| Crystal | Space group | Case | Theory | Remark | Result |
|---|---|---|---|---|---|
| Cu$_{2}$PbS$_{2}$Se | Imm2, orthorhombic | - | r2SCAN+D3(BJ) | doubtful: it includes the strain energy of another functional's geometry | ΔE$_{f}$ -0.3 eV per atom |
| HgCd$_{4}$S$_{2}$Se$_{3}$ | R3m, rhombohedral | - | r²SCAN | without LO-TO splitting | highest optical phonon frequency at Γ 282 1/cm |
| WRuIr$_{2}$ | P4/mmm, tetragonal | cell parameters taken from WRuNi$_{2}$ | r²SCAN | - | mean nearest-neighbour distance 2.570 angstrom; average distance from the Ir site to its 12 nearest neighbors 2.605 angstrom |
| C15 NbCr2 | Fd-3m | +1.6% uniaxial strain along [001] | HISS+SOC | - | density of states within about 0.2 eV of the Fermi energy 0.560 states/eV per atom; ΔE vs. the undeformed cell 0.000 meV atom⁻¹; σ$_{uniaxial}$ (tensile > 0) 0.320 GPa |
| MgCd2Sn2Se5 | R3m | - | r²SCAN | without LO-TO splitting | highest optical phonon frequency at Γ 248 1/cm |
| TaZnSi$_{2}$ | P4/mmm, tetragonal | - | WC | - | density of states within about 0.2 eV of the Fermi energy 0.646 states/eV per atom |
| MgLa2 | Cmcm | -0.5% biaxial strain in the (001) plane | SevenNet-l3i5 (machine-learned potential) | - | mean atomic volume 33 Å^3/atom |
| TaTiCo$_{4}$Al$_{4}$ | Cmmm, orthorhombic | - | HISS | - | mean atomic volume 14 Å^3/atom |
| Ba$_{2}$SeTe | P4/mmm, tetragonal | - | vdW-DF2 | - | mean atomic volume 43 Å^3/atom |
| BaSrCa$_{2}$O$_{2}$Te$_{2}$ | P3m1, trigonal | biaxial ε$_{∥}$ = +2.4%, (0001) plane | r2SCAN+D4 | - | lowest zone-center optical phonon frequency (negative if imaginary) 49.20 1/cm; relative permittivity ε$_{r}$ (electronic contribution, averaged over directions) 4.211; orientationally averaged refractive index in the long-wavelength limit 2.052; signed birefringence (n$_{ε}$ − n$_{ω}$) -0.019 |
| Li$_{6}$As$_{2}$O$_{6}$SeS | R3, rhombohedral | - | MACE-MPA-0 (machine-learned potential) | doubtful: it relaxed to a cell whose proportions differ from the given one's by over 8%; without LO-TO splitting | highest optical phonon frequency at Γ 957 1/cm |
| AlV$_{3}$O$_{6}$ | R3, rhombohedral | - | r²SCAN | not the ground state | ΔE$_{f}$ -2.8 eV per atom |
| In$_{4}$AlP$_{3}$N$_{2}$ | Cm, monoclinic | - | MS-PBEl | - | mean atomic volume 20 Å^3/atom |
| SrCaAu2Zn | Imm2 | +1% uniaxial strain along [001] | r²SCAN | - | lowest zone-center optical phonon frequency (negative if imaginary) 55.18 1/cm |
| LaHTe2 | P21/m | - | HSE | - | calculated band gap 2.0 eV |
| Li$_{6}$Cl$_{2}$IBr$_{3}$ | P1, triclinic | - | PBEsol+D3 | - | calculated band gap 4.4 eV |
| Cs$_{2}$RbSbF$_{6}$ | Fm$\bar{3}$m, cubic | - | HSE | - | calculated band gap 5.1 eV |
| CoAlSi | P4/nmm, tetragonal | - | r2SCAN+rVV10 | - | density of states within about 0.4 eV of the Fermi energy 0.481 states/eV per atom |
| Li2MgTiSe4 | I-4 | - | GGA-PBEsol | - | ΔE$_{f}$ -1.1 eV per atom |
| CdZnS$_{2}$ | P$\bar{4}$m2, tetragonal | under 1 GPa pressure | HSE | - | calculated band gap 2.6 eV |
| TaRuPt$_{4}$ | F$\bar{4}$3m, cubic | - | GGA-PBEsol | - | B$_{0}$ 273 GPa |
| CrZnAl$_{2}$ | I$\bar{4}$m2, tetragonal | - | HISS | doubtful: a missing or small moment may come from starting with too little spin, or none | density of states within about 0.2 eV of the Fermi energy 0.025 states/eV per atom; G$_{VRH}$ 100.8 GPa; modulus of elasticity (Hill average) 244.0 GPa; elastic constant C$_{11}$ 219.1 GPa; elastic constant C$_{12}$ 128.4 GPa; elastic constant C$_{13}$ 72.23 GPa |
| BaSrWMoO$_{8}$ | I$\bar{4}$, tetragonal | - | HSE06+BSE | - | binding energy E$_{b}$ of the lowest-energy direct exciton 2.034 eV; lowest dipole-allowed exciton energy 4.684 eV; RI at 589 nm (incl. excitons) 1.963 |
| MnPtS$_{4}$ | P$\bar{1}$, triclinic | - | r2SCAN+rVV10 | - | mean atomic volume 19 Å^3/atom |
| SrAg2Ga2 | I4/mmm | - | PET-MAD-S 1.6 (machine-learned potential) | doubtful: it relaxed to a cell whose proportions differ from the given one's by over 8% | elastic constant C$_{44}$ 29.59 GPa; Voigt-Reuss-Hill Poisson ratio ν$_{VRH}$ 0.326; longitudinal wave speed c$_{L}$ in a polycrystal 3.704 km/s; transverse sound velocity v$_{t}$ of the polycrystalline aggregate 1.881 km/s; θ$_{D}$^el 225.4 K |
| NaMgP | R$\bar{3}$m, rhombohedral | - | HSE | doubtful: it includes the strain energy of another functional's geometry | ΔE$_{f}$ -0.7 eV per atom |
| LaHAt2 | P6_3/mmc | - | r2SCAN+D3(BJ) | - | lowest zone-center optical phonon frequency (negative if imaginary) 12.99 1/cm |
| Li$_{2}$MgHfSe$_{4}$ | P2/m, monoclinic | - | GGA-PBEsol | without LO-TO splitting | highest optical phonon frequency at Γ 303 1/cm |
| half-Heusler MgNiSb | F$\bar{4}$3m, cubic | - | WC | - | density of states within about 0.2 eV of the Fermi energy 0.481 states/eV per atom; mean magnitude of the group velocity on the Fermi surface 6.756 10⁵ m/s |
| Na$_{2}$GeN$_{2}$ | I4/mmm, tetragonal | biaxial ε$_{∥}$ = -1.5%, (100) plane | CHGNet 0.3.0 (machine-learned potential) | - | lowest zone-center optical phonon frequency (negative if imaginary) -194.1 1/cm |
| CaBiN | Pmmn | - | HSE | - | mean atomic volume 22 Å^3/atom |
| KMgSbCl$_{6}$ | P312, trigonal | - | r²SCAN | - | lattice parameter a 6.728 angstrom; cell parameter along the c axis 6.821 angstrom; ρ$_{calc}$ 2.471 g/cm³; mean nearest-neighbour distance 2.604 angstrom |